r2SCAN ΔSCF run on cubic boron arsenide, Be(B)-V(As) pair, charge 0, atom: Be with 3 As at 2.18 Å, part of the defect (remark: such values missed their lab check, which had only other elements; one k-point can split like atoms by about 0.3 eV; functionals differ on Be's initial-state shifts) finished: Be 1s initial-state CLS vs. Be_B (q = -1) = 1.83 eV, final-state component of the Be 1s CLS (vs. Be_B with q = -1) = -0.13 eV